Computed values

Formula	Space group	Method	Result
cubic Fe₃Co₄Ga	#229	r2SCAN	density 8.56 g/cc; energy above the convex hull of competing phases 20 meV per atom; cohesion energy 4.69 eV/atom; DOS at the Fermi level 0.18 per eV per atom
TiTcO4	P2/c	r2SCAN+U	calculated bandgap energy 1.41 eV
K2MgCoF6	Fm-3m	r2SCAN+U	formation energy per atom -3.14 eV/atom
tetragonal LiMnN	#129	r2SCAN+rVV10	cell volume per atom 10.1 Å³ per atom
monoclinic W₃Te₂S₄	#8	r2SCAN+D4	calculated isolated monolayer bandgap 1.52 eV
monoclinic AuPTe	#4	r2SCAN+rVV10	formation energy per atom 0.05 eV/atom
monoclinic NH₃Br	#8	r2SCAN+D4	magnetization M 0.00 μB/atom
orthorhombic BaCr₂F₇	#74	PBE	cell volume per atom 16.7 Å³ per atom